First-principles data

Q: What does r2SCAN+rVV10 give for monoclinic TaAg3F8 (C2/c)?
A: The formation energy from the elements is -2.41 eV atom⁻¹.

Task: estimate the HSE06 result for monoclinic Ba8Ge19WSi12O72 (Pm).
Answer: calculated E_gap 2.37 eV

Task: estimate the r2SCAN result for interstitial He in Y2Zr5N8 (C2/m) (remark: in a cell of 15 atoms).
Answer: binding energy for single-He insertion -0.55 eV and excess volume of the cell with one added He atom over the pristine cell 1.4 Å^3

Task: estimate the r2SCAN+rVV10 result for monoclinic FeY2LiO6 (P21/c).
Answer: incompressibility 148 GPa

Task: estimate the PBE0 result for monoclinic AlY7Si8O28 (C2).
Answer: volume per atom 12.5 Å³ per atom

Task: estimate the r2SCAN result for hexagonal tantalum pentoxide (P6/mmm).
Answer: total magnetic moment per atom 0.00 μ_B/atom

Q: What does G0W0@r2SCAN give for rhombohedral LuKO2 (R-3m)?
A: The bandgap calculated with G0W0 is 6.25 eV.

Task: estimate the r2SCAN+rVV10 result for the (201) surface of CdZn2Sn3N6 (Pna21).
Answer: surface energy σ 1.76 J/m^2